{"compound": "AgIn3Sb2Te2", "space_group": "P-4m2", "system": "neutral Sb vacancy, 32-atom cell, from the pure elements", "method": "r2SCAN+D3(BJ)+SOC", "remark": "doubtful: it includes the strain energy of another functional's geometry", "formation energy [eV]": 2.70}
{"compound": "ordered In0.375Al0.625P0.125As0.875", "space_group": "Pm", "system": "neutral antisite As on the In sublattice (site 2 of 3), 32-atom cell, from the pure elements", "method": "SCAN", "remark": "doubtful: it includes the strain energy of another functional's geometry", "formation energy [eV]": 1.89}
{"compound": "Ag9Zn2Ga", "space_group": "P4/mmm", "system": "neutral missing Zn atom, 24-atom cell, from the pure elements", "method": "PET-OMat-S (machine-learned potential)", "formation energy [eV]": 0.79}
{"compound": "HfZr3STe7", "space_group": "P3m1", "system": "neutral Zr vacancy (site 2 of 3), 48-atom cell, from the pure elements", "method": "r2SCAN+D3(BJ)", "remark": "doubtful: it includes the strain energy of another functional's geometry", "formation energy [eV]": 5.54}
{"compound": "Mg5PdZn2", "space_group": "Fmmm", "system": "neutral missing Pd atom, 32-atom cell, from the pure elements", "method": "PET-OMat-S (machine-learned potential)", "formation energy [eV]": 1.97}
{"compound": "RuAuZn2", "space_group": "P4/mmm", "system": "neutral Au-on-Ru antisite, 32-atom cell, from the pure elements", "method": "optPBE-vdW", "remark": "doubtful: it includes the strain energy of another functional's geometry", "formation energy [eV]": 0.04}
{"compound": "ScPd5S", "space_group": "P4/mmm", "system": "neutral Sc self-interstitial, 28-atom cell, from the pure elements", "method": "rev-vdW-DF2", "remark": "doubtful: it includes the strain energy of another functional's geometry", "formation energy [eV]": -0.52}
{"compound": "NbTi3O8", "space_group": "C2/m", "system": "neutral missing O atom (site 2 of 3), 36-atom cell, from the pure elements", "method": "r2SCAN+rVV10", "formation energy [eV]": 5.95}
{"compound": "GaAlSSe2", "space_group": "Cc", "system": "neutral antisite Al on the Ga sublattice, 30-atom cell, from the pure elements", "method": "HSE06", "formation energy [eV]": -0.81}
{"compound": "Ti2TaFe", "space_group": "P4/mmm", "system": "neutral C interstitial, 32-atom cell, from the pure elements", "method": "r2SCAN+rVV10", "formation energy [eV]": -1.81}
{"compound": "BaAgBi", "space_group": "P-6m2", "system": "neutral Kr interstitial, 24-atom cell, from the pure elements", "method": "PET-MAD-S 1.6 (machine-learned potential)", "formation energy [eV]": 2.34}
{"compound": "ordered Ga0.625Al0.375As0.25Sb0.75", "space_group": "Pm", "system": "neutral antisite Ga on the Sb sublattice (site 6 of 6), 32-atom cell, from the pure elements", "method": "r2SCAN+rVV10", "remark": "doubtful: it includes the strain energy of another functional's geometry", "formation energy [eV]": 1.26}
{"compound": "SrAl2Te4", "space_group": "I422", "system": "neutral missing Al atom, 28-atom cell, from the pure elements", "method": "MACE-MPA-0 (machine-learned potential)", "formation energy [eV]": 2.64}
{"compound": "Zr3Pt2AuAl3", "space_group": "P31m", "system": "neutral antisite Au on the Zr sublattice, 54-atom cell, from the pure elements", "method": "PBEsol", "formation energy [eV]": 1.51}
{"compound": "Hf3NbCN2", "space_group": "Imm2", "system": "neutral Nb vacancy, 35-atom cell, from the pure elements", "method": "r2SCAN+SOC", "remark": "doubtful: it includes the strain energy of another functional's geometry", "formation energy [eV]": 3.50}
{"compound": "Sr2In2Al", "space_group": "C2/m", "system": "neutral Sr self-interstitial, 30-atom cell, from the pure elements", "method": "HSE06", "remark": "doubtful: it includes the strain energy of another functional's geometry", "formation energy [eV]": 1.47}